K$_{2}$Ca$_{2}$BiAs (No. 99) (-0.75% isotropic strain within the (001) plane) was studied in r²SCAN+D3(BJ)-ATM, where its computed band gap equals 1.5 eV.
Within HSE06, YRhIn$_{2}$ (No. 63) (+0.8% isotropic strain within the (100) plane) is found to have a computed band gap of 0.0 eV.
Within HSE06, germanium antimonide (No. 225) (constrained to the AuSb lattice) is found to have a computed band gap of 0.0 eV.
Within DD-PBE0, high-pressure clinoenstatite (magnesium metasilicate) (No. 15) (at a pressure of 8 GPa) is found to have a computed band gap of 8.8 eV. When MgSiO3 (enstatite, Pbca) at ambient pressure is measured, the band gap is 8.8 eV (300 K, normal-incidence specular reflectance).
In$_{3}$Al$_{2}$AsSb$_{4}$ (No. 160) (-2% isotropic strain within the (10$\bar{1}$0) plane) was studied in HSE06, where its computed band gap equals 0.2 eV.
Within PBE0, ScIn2AlN4 (Amm2) is found to have a computed band gap of 3.0 eV.
Within r2SCAN, vacancy-ordered double perovskite Rb2TiCl6 (Fm-3m) is found to have a computed band gap of 2.5 eV.
Within rMS-RPBEl, MoGeO2 (R-3m) (-2% uniaxial strain along [11-20]) is found to have a computed band gap of 0.0 eV.
Ag2Al2Se3S (C2) was studied in HSE06, where its computed band gap equals 2.5 eV.
BiRhI$_{6}$ (No. 5) (uniaxially strained by -2.25% along [100]) was studied in HSE06+D3(BJ) (remark: doubtful: the k-points may have missed a band edge, or a crossing of bands), where its computed band gap equals 1.7 eV.
Zn3SSe2 (I-4m2) (+2.4% biaxial strain in the (001) plane, other dimensions held) was studied in B3LYP, where its computed band gap equals 2.7 eV.
Within B3PW91, carbon bisulfide (No. 167) (at a pressure of 2 GPa) is found to have a computed band gap of 3.7 eV.
Within HSE06+D3, AlFBrI (R3m) (on the lattice of ScFBrI) is found to have a computed band gap of 2.1 eV.
SrPt$_{2}$ZnCd (No. 119) was studied in HSE06, where its computed band gap equals 0.0 eV.
CdI2-type hafnium(IV) selenide (uniaxially strained by -1% along [0001]) was studied in HSE06+D3(BJ), where its computed band gap equals 1.1 eV. Experimentally, unstrained HfSe2 (P-3m1) has a band gap of 1.13 eV.
Within HSE06, V$_{4}$Ni (No. 12) (constrained to the V$_{4}$Rh lattice) is found to have a computed band gap of 0.0 eV.
HfNiCuIn (F-43m) (-2% biaxial strain in the (001) plane) was studied in MS0, where its computed band gap equals 0.0 eV.
Within HSE06, InAlSe$_{3}$ (No. 155) is found to have a computed band gap of 0.9 eV.
Within r2SCAN, BeCd3S2Se2 (R3m) (-0.5% biaxial strain in the (10-10) plane) is found to have a computed band gap of 1.4 eV.
Within TPSS, Ti$_{3}$Cu (No. 139) is found to have a computed band gap of 0.0 eV.
lithium hexafluoroniobate (No. 225) was studied in HSE06, where its computed band gap equals 7.5 eV.
Within EV93, MgGa2SnO6 (R3) is found to have a computed band gap of 3.0 eV.
AgHg$_{2}$GaS$_{4}$ (No. 121) (-1% isotropic strain within the (001) plane) was studied in HISS+SOC, where its computed band gap equals 1.7 eV.
Mg6SO3Se2 (P1) (+3% biaxial strain in the (100) plane) was studied in HSE06, where its computed band gap equals 2.5 eV.